* scandium hafnium niobium nitride ScHf2NbN4 [P2/m, monoclinic]: r²SCAN energy width ΔE of the hyperbolic window 0.24 eV, average interband dielectric loss factor ε″ over the 800–2500 nm band 30
* Sc-Zr-Rh compound Sc3ZrRh4 [R-3m, rhombohedral]: r²SCAN Sc 3d contribution to N(E_F) in states per eV per Sc atom 0.43, Zr 4d contribution to N(E_F) in states per eV per Zr atom 0.71, Rh 4d contribution to N(E_F) in states per eV per Rh atom 0.59